DFT results

[PET-MAD-S 1.6 (machine-learned potential)] delta-AuSn (P6₃/mmc, hexagonal), uniaxial [112̄0] strain of +2%, laterally clamped: strain-induced change in total energy = 2.965 meV atom⁻¹, uniaxial normal stress (compression negative) = 2.044 GPa
[PBE] tetragonal hafnium(IV) oxide, biaxially strained by -1% in the (001) plane: strain-induced change in total energy = 4.262 meV atom⁻¹, average in-plane stress (σxx + σyy)/2 (tensile > 0) = -5.894 GPa
[LDA] LiAuS (Fddd), +1% biaxial strain in the (100) plane: strain-induced change in total energy = 0.651 meV atom⁻¹, average in-plane stress (σxx + σyy)/2 (tensile > 0) = 0.598 GPa
[CHGNet 0.3.0 (machine-learned potential)] BaPbTiSnO₆ (P4₂/mmc, tetragonal), uniaxial [001] strain of -1.6%: strain-induced change in total energy = 1.826 meV atom⁻¹, uniaxial normal stress (compression negative) = -2.720 GPa
[rigid-ion Morse (force field)] MgZn₂O₃ (Cm, monoclinic), biaxially strained by +2% in the (001) plane: strain-induced change in total energy = 4.023 meV atom⁻¹, average in-plane stress (σxx + σyy)/2 (tensile > 0) = 2.453 GPa
[rigid-ion Morse (force field)] MnCoSn2O6 (R3), -3% biaxial strain in the (0001) plane (remark: not the ground state): strain-induced change in total energy = 20.32 meV atom⁻¹, average in-plane stress (σxx + σyy)/2 (tensile > 0) = -9.692 GPa
[PBE] CaCdZn10 (P6/mmm), +1.2% uniaxial strain along [11-20] (remark: doubtful): strain-induced change in total energy = 0.058 meV atom⁻¹
[PBEsol] zinc silicon nitride (P3m1, trigonal), uniaxial [0001] strain of +2%, laterally clamped: strain-induced change in total energy = 4.849 meV atom⁻¹, uniaxial normal stress (compression negative) = 7.487 GPa
[PET-OMat-S (machine-learned potential)] InGaAlAs₃ (Imm2, orthorhombic), uniaxial [010] strain of -1.5%, laterally clamped: strain-induced change in total energy = 1.997 meV atom⁻¹, uniaxial normal stress (compression negative) = -1.668 GPa
[PBEsol] ZrBeSi (P6₃/mmc, hexagonal), biaxially strained by -2% in the (112̄0) plane (remark: doubtful): strain-induced change in total energy = 12.72 meV atom⁻¹
[MACE-MPA-0 (machine-learned potential)] SnSiO4 (C2), +2% biaxial strain in the (010) plane: strain-induced change in total energy = 1.835 meV atom⁻¹, average in-plane stress (σxx + σyy)/2 (tensile > 0) = 0.797 GPa
[CHGNet 0.3.0 (machine-learned potential)] Nb₃WO₈ (Cmmm, orthorhombic), +1.5% (100) biaxial strain, out-of-plane dimension fixed (remark: doubtful: it relaxed to a cell whose proportions differ from the given one's by over 8%): strain-induced change in total energy = 6.592 meV atom⁻¹, average in-plane stress (σxx + σyy)/2 (tensile > 0) = 5.423 GPa
[LDA] rutile titanium(IV) oxide (P4₂/mnm, tetragonal), +1.5% (100) biaxial strain, out-of-plane dimension fixed: strain-induced change in total energy = 8.165 meV atom⁻¹, average in-plane stress (σxx + σyy)/2 (tensile > 0) = 8.456 GPa
[MACE-MPA-0 (machine-learned potential)] Fe₅CoNi₂B₈ (Pm, monoclinic), uniaxial [100] strain of -1%: strain-induced change in total energy = 0.491 meV atom⁻¹, uniaxial normal stress (compression negative) = -2.045 GPa
[PET-OMat-S (machine-learned potential)] PbCl2-type strontium difluoride, shear strain of +3.6% between the [001] and [010] directions: strain-induced change in total energy = 0.340 meV atom⁻¹, τ = 0.209 GPa
[PBE] dicesium tin hexaiodide (Fm3̄m, cubic), uniaxial [111] strain of -2.25%, laterally clamped: strain-induced change in total energy = 1.140 meV atom⁻¹, uniaxial normal stress (compression negative) = -0.337 GPa
[MACE-MPA-0 (machine-learned potential)] Nb₂TiVO₈ (Pmmm, orthorhombic), biaxially strained by +3% in the (001) plane: strain-induced change in total energy = 24.20 meV atom⁻¹, average in-plane stress (σxx + σyy)/2 (tensile > 0) = 10.55 GPa
[Stillinger-Weber (force field)] CdZnS₂ (P3m1, trigonal), biaxially strained by +2.4% in the (101̄0) plane: strain-induced change in total energy = 10.65 meV atom⁻¹, average in-plane stress (σxx + σyy)/2 (tensile > 0) = 3.039 GPa
[PBE] LaYAl₂O₆ (I4̄2m, tetragonal), uniaxial [100] strain of +1.6%: strain-induced change in total energy = 2.190 meV atom⁻¹, uniaxial normal stress (compression negative) = 4.259 GPa
[PBE] lead orthostannate (P4₂/mbc, tetragonal), biaxially strained by -2.4% in the (100) plane: strain-induced change in total energy = 4.633 meV atom⁻¹, average in-plane stress (σxx + σyy)/2 (tensile > 0) = -1.609 GPa
[LDA] HfSnSi₂O₈ (I4̄m2, tetragonal), biaxially strained by -1% in the (001) plane: strain-induced change in total energy = 2.640 meV atom⁻¹, average in-plane stress (σxx + σyy)/2 (tensile > 0) = -4.169 GPa
[PBEsol] Ga₆P₃As₂Sb (Cm, monoclinic), biaxially strained by +2% in the (010) plane: strain-induced change in total energy = 8.116 meV atom⁻¹, average in-plane stress (σxx + σyy)/2 (tensile > 0) = 2.929 GPa
[PBE+D3(BJ)] In₄As₃P (P4̄3m, cubic), biaxially strained by +2.4% in the (001) plane: strain-induced change in total energy = 6.571 meV atom⁻¹, average in-plane stress (σxx + σyy)/2 (tensile > 0) = 1.574 GPa
[PET-OMat-S (machine-learned potential)] Sc₂YN₃ (I4/mmm, tetragonal), biaxially strained by +1.6% in the (001) plane: strain-induced change in total energy = 7.222 meV atom⁻¹, average in-plane stress (σxx + σyy)/2 (tensile > 0) = 5.487 GPa